{"compound": "trigonal ordered HgS0.25Te0.75", "space_group": "P3m1", "method": "GAM", "bulk modulus [GPa]": 29}
{"compound": "monoclinic Mg-Au-Cu-Al compound Mg4AuCu2Al", "space_group": "C2/m", "method": "HSE06 hybrid DFT", "remark": "doubtful", "calculated band gap [eV]": 0.00}
{"compound": "hexagonal vanadium germanide VGe2", "space_group": "P6222", "system": "biaxially strained by +1% in the (0001) plane", "method": "DFT (PBEsol)", "energy relative to the unstrained cell [meV/atom]": 2.733, "mean in-plane stress, positive in tension [GPa]": 3.109}
{"compound": "Lu3ScSb4", "space_group": "Pm-3m", "system": "+1.5% uniaxial strain along [111]", "method": "r2SCAN meta-GGA", "reflectance at 589 nm [%]": 41.14, "refractive index at 589 nm": 3.661, "refractive index at 193 nm": 1.438, "extinction coefficient at 193 nm": 1.966}